First-principles data

Task: estimate the DFT (PBEsol) result for Ni_i in C (#227) (neutral charge state) (remark: from a small supercell, whose images affect the defect strongly).
Answer: d_Ni–C (3 nearest C) 1.72 angstrom, radial force constant kr between Ni and each of its 3 nearest C neighbours 26.3 eV/Å², nickel–carbon separation for the 4th to 6th closest neighbouring carbon atoms 1.77 angstrom and bond-stretching force constant k between Ni and its 4th through 6th closest C atoms 20.9 eV/Å²

Task: estimate the RPBE result for Cu at the symmetric [1-100] tilt grain boundary with (11-23) boundary plane in hcp Ru (1 solute atom per 0.83 nm²) (remark: the same calculation in r2SCAN missed its lab check).
Answer: lowest segregation energy, referenced to a substitutional site in bulk Ru (negative values favour segregation) -0.67 eV

Q: What does r2SCAN ΔSCF on HSE06 geometries give for a Si atom (bonded to 2 O at 1.61 Å, 1 N at 1.72 Å and 1 S at 2.12 Å; bonded to the added S; 2.8 Å into the amorphous Si4O5N2 from the interface) at an N dangling bond (backed by two Si) with S in place of the N (charge 0; 4.8 Å into the amorphous Si4O5N2 from the interface) in a stack of Si4O5N2 layer on the (001) surface of silicon (remark: atoms' shifts narrowly missed their lab check; one small model of the interface; the frozen core made Si's shifts 12% too large in test molecules)?
A: The ΔBE (Si 2p, same atom, with defect minus without) is -0.05 eV.

Q: What does HSE06 on r2SCAN geometries give for a Zn atom (neighbours O at 1.91, 1.99, 2.19, 2.22 and 2.39 Å; H at 2.02 Å; nearest metal Ga at 2.83 Å; 2.02 Å from the defect) at interstitial H (charge 0; as H on metal; nearest metals Zn at 1.7 Å, Zn at 2.0 Å, Zn at 3.0 Å, Zn at 3.2 Å and In at 3.3 Å) in amorphous mixed oxide of indium, gallium and zinc in the atomic proportions 1:1:4 (remark: a learned potential made the glass; the structure isn't a minimum in HSE06; the isotropic part lacks core polarization; this form is never the stable one in HSE06)?
A: The zinc-67 isotropic hyperfine constant is -33.2 MHz, the smallest-magnitude ⁶⁷Zn A-tensor principal component is -27.0 MHz, the ⁶⁷Zn hyperfine principal value (intermediate in magnitude) is -32.8 MHz and the largest-magnitude principal component of the zinc-67 hyperfine interaction is -39.8 MHz.

Task: estimate the r2SCAN+rVV10 result for a single Mo adatom on Cu(111) with 0.25 ML In substituted into the top layer (remark: functionals disagree on its spin; the added element's arrangement is assumed).
Answer: adatom–surface-atom exchange energy -0.405 eV

Task: estimate the ωB97M-V//ωB97X-D3(BJ) result for gaseous V(NMe2) (name: (dimethylamido)vanadium).
Answer: V 4s AO contribution to the ionized MO (vertical ionization) 73 %, V 3d AO contribution to the ionized MO (vertical ionization) 22 %, fraction of the orbital vacated by vertical ionization not spanned by the occupied free-atom shells 5 % and rms radius of the hole orbital for vertical ionization 1.8 angstrom

Q: What does TASK on r2SCAN geometries give for C2/m β-Ga2O3 with 4.17% La-for-Ga substitution (1.6×10²¹ dopants per cm³) (ordered array of neutral impurities, 6 nearest-neighbor O, pure host's r2SCAN lattice, local symmetry Cs, spin-orbit coupling neglected) (remark: not checked against measurements)?
A: The dopant-induced VB edge shift (host-core reference) is -0.007 eV, the spectral weight retained by the valence band edge is 84 %, the La-projected weight of the valence-band edge is 0.5 %, the CBM energy of the doped crystal relative to the pristine CBM, after alignment at the host cores is 0.156 eV, the band-unfolding weight of the CBM state is 91 % and the La character at the bottom of the conduction band is 0.5 %.

Q: What does rev-vdW-DF2 give for EtSH adsorbed on Mo(110), with half a layer of O in threefold hollows (2×1) (coverage 0.89 per nm², reacted: split into C2H5S (on Mo) and H (on Mo), 1 S-H bond opened) (remark: not checked against measurements; other products may be lower)?
A: The reactive adsorption energy from the gas (negative if exothermic) is -2.18 eV.